| Crystal | Space group | Functional | Formation energy from the elements [eV per atom] |
|---|---|---|---|
| RbAgSe | Cmcm | r2SCAN+rVV10 | -0.77 |
| NaNiH<sub>3</sub> | Pm-3m | DFT (r2SCAN) | -0.23 |
| RbCrCl<sub>3</sub> | C2/c | DFT (PBE) | -1.42 |
| CdZnV<sub>2</sub>O<sub>6</sub> | P-1 | DFT (r2SCAN) | -2.16 |
| AgPSe<sub>3</sub> | C2/m | r2SCAN+rVV10 | -0.10 |
| NaAgMnTe<sub>2</sub> | Fdd2 | r2SCANh | -0.67 |
| spinel ZnIn2O4 | Fd-3m | r2SCAN+U | -1.84 |
| Ba<sub>2</sub>AuI<sub>5</sub> | C2/m | hybrid DFT (HSE06) | -1.53 |
| Ni4Al4SnSi | P3m1 | DFT (PBE) | -0.50 |
| FeBeSi | I4mm | DFT (r2SCAN) | -0.25 |
| γ-PbGe<sub>4</sub>O<sub>9</sub> | - | DFT (r2SCAN) | -1.74 |
| YCrO3 | Pnma | r2SCAN+U | -3.23 |